[r2SCAN molecular dynamics] TiN(100) with 2 O substituted for each N at 8.4 per nm², from the bare surface, recoil ejection of O from the surface, outward normal impulse on the oxygen atom, bound to the surface via 3 titanium neighbors and recessed 0.21 Å from the highest atom, recoil energy 11.51 eV, one trajectory in a 0.71 nm² cell at 0 K: greatest force pulling the O back = 5.06 eV/Å, rise of the O at the greatest force = 1.25 Å, angle of its flight from the normal (as the O comes clear) = 32 degrees, kinetic energy of its lateral motion (as the O comes clear) = 0.40 eV, kinetic energy of the slab (as the O comes clear) = 0.88 eV, largest displacement in the slab (as the O comes clear) = 0.32 Å
[r2SCAN molecular dynamics] initially bare Ge(100), with buckled dimers (p(2×2)), then modified (added O: 3.1 per nm²), recoil ejection of O from the surface, kick along the outward normal to the O atom, which has 2 O-Ge bonds to the surface and lies 0.13 Å below the highest atom, 1.28 nm² cell at 0 K, one trajectory after a recoil of 7.963 eV: greatest force pulling the O back = 4.49 eV/Å, rise of the O at the greatest force = 1.43 Å, angle of its flight from the normal (as the O comes clear) = 35 degrees, kinetic energy of its lateral motion (as the O comes clear) = 0.25 eV, kinetic energy of the slab (as the O comes clear) = 0.77 eV, largest displacement in the slab (as the O comes clear) = 0.46 Å
[r2SCAN molecular dynamics] Ru(0001), with a quarter layer of O in hcp hollows (2×2), recoil ejection of O from the surface, outermost O atom with 3 O-Ru bonds to the surface, 6.322 eV recoil along the outward surface normal, 1.01 nm² cell, 0 K, single trajectory: greatest force pulling the O back = 4.71 eV/Å, rise of the O at the greatest force = 0.89 Å, angle of its flight from the normal (as the O comes clear) = 2 degrees, kinetic energy of its lateral motion (as the O comes clear) = 0.00 eV, kinetic energy of the slab (as the O comes clear) = 0.17 eV, largest displacement in the slab (as the O comes clear) = 0.14 Å